Calculated properties

B3LYP-D4/C-PCM with no outer waters run on [WO2(H2PO4)2(OH)(H2O)]- in aqueous media, distorted octahedral, singlet, ligand bound by 2 phosphoryl O, protonated at phosphoryl O ×4; ligand, in any protonation state: phosphate finished: minimum bond length between W and the ligand's phosphoryl O = 2.029 Å, maximum W–O_phosphoryl distance = 2.141 Å, r_min(W–O_oxo) = 1.732 Å, longest W=O_oxo separation = 1.737 Å, bond length R(W–OH) = 1.928 Å, W–OH2 bond length = 2.432 Å